{"formula": "CrWO4F2", "sg": "P1", "xc": "r2SCAN+U", "ΔH_f [eV per atom]": -2.29}
{"formula": "ScCrS3", "sg": "R-3", "xc": "DFT-r2SCAN", "ΔH_f [eV per atom]": -1.56}
{"formula": "RbTaSe3", "sg": "Cmc21", "xc": "HSEsol", "ΔH_f [eV per atom]": -1.09}
{"formula": "Mn3Ir4", "sg": "I4/mmm", "xc": "DFT-r2SCAN", "ΔH_f [eV per atom]": -0.39}
{"formula": "AlBN2", "sg": "Pna21", "xc": "DFT-r2SCAN", "ΔH_f [eV per atom]": -1.27}
{"formula": "BPH3F5", "sg": "P1", "xc": "r2SCAN+D4", "ΔH_f [eV per atom]": -1.93}
{"formula": "AlVO3", "sg": "C2/m", "xc": "DFT-PBE", "ΔH_f [eV per atom]": -2.55}
{"formula": "CaV2O5", "sg": "Pmmn", "xc": "r2SCAN+U", "ΔH_f [eV per atom]": -2.81}
{"formula": "BaBi3", "sg": "Pm-3m", "xc": "r2SCAN+rVV10", "ΔH_f [eV per atom]": -0.56}
{"formula": "sodium orthostannate", "sg": "P-43m", "xc": "DFT-r2SCAN", "ΔH_f [eV per atom]": -1.50}
{"formula": "bismuth iron oxide", "sg": "Pna21", "xc": "DFT-r2SCAN", "ΔH_f [eV per atom]": -1.48}
{"formula": "SrMg4SiSb2", "sg": "R-3m", "xc": "DFT-r2SCAN", "ΔH_f [eV per atom]": -0.65}